{"formula": "MoPAs", "sg": "No. 36", "case": "(010)-oriented surface, film 11.5 angstroms in thickness", "xc": "LDA", "E_vac − EF [eV]": 5.0}
{"formula": "AlB4N5", "sg": "No. 82", "case": "O_i^0 defect, 30-atom simulation cell, with respect to the elemental phases", "xc": "rSCAN", "remark": "doubtful: it includes the strain energy of another functional's geometry", "defect formation enthalpy ΔHf [eV]": 3.5}
{"formula": "CaPt4Ge2", "sg": "P42/mnm", "case": "neutral H interstitial, 28-atom cell", "xc": "r2SCAN+SOC", "density of states within about 0.4 eV of the Fermi energy [states/eV per atom]": 0.385}
{"formula": "Ca-Rh-In-Ga compound Ca2Rh4InGa3", "sg": "No. 115", "case": "V_Ga^0 defect (5-fold site), 30-atom host supercell", "xc": "r²SCAN", "average outward movement of the atoms coordinating the defect site [Å]": -0.469, "maximum displacement of a host atom from its unrelaxed position [Å]": 1.334}
{"formula": "CaSnO3", "sg": "Pnma", "case": "P substituting for O (next to 2 Ca and 2 Sn), 1 in 24", "xc": "r2SCAN+D3(BJ)", "cell spin magnetic moment [Bohr magnetons]": 1, "largest single-site spin moment (m_max) [Bohr magnetons]": 0.491}
{"formula": "In2ZrF6", "sg": "C2/m", "xc": "PBEsol", "remark": "doubtful: it relaxed to a cell whose proportions differ from the given one's by over 8%", "directionally averaged hole effective mass (harmonic mean) [mₑ]": 0.894, "shear modulus (VRH average) [GPa]": 7.37, "Young's modulus (Voigt–Reuss–Hill average) [GPa]": 18.90, "νH": 0.283, "vL (polycrystal) [km s⁻¹]": 2.405}
{"formula": "In2AlAs2Sb", "sg": "I-4m2", "case": "S substituting for As, 1 in 10", "xc": "r²SCAN", "remark": "doubtful", "ΔE_sub [eV]": 0.0}
{"formula": "PbSnSeTe", "sg": "R-3m", "case": "S substituting for Te (next to 6 Sn), 1 in 8", "xc": "r²SCAN", "remark": "doubtful: the cells may differ in a second way, such as a distortion that only some of them made, so their differences needn't come from the stated change", "ΔE_sub [eV]": -0.3}